DFT results

Task: estimate the r²SCAN+rVV10 result for a surface Ru atom (bonded to 6 Al and 4 Ru, and to Cl and Al of the adsorbate; 0.1 Å above the adsorbate-free surface's top heavy atom) beside reacted AlCl3 (split into AlCl2 (on Ru) and Cl (on Al and Ru)) on clean (110) surface of RuAl (areal coverage of 1.00 per square nanometer) (remark: other products may be lower).
Answer: shortest bond length Ru-Al 2.54 Å, longest bond length Ru-Al 2.68 Å, shortest bond length Ru-Ru 2.94 Å, longest bond length Ru-Ru 3.14 Å, bond length Ru-Cl (to the adsorbate) 2.51 Å and bond length Ru-Al (to the adsorbate) 2.67 Å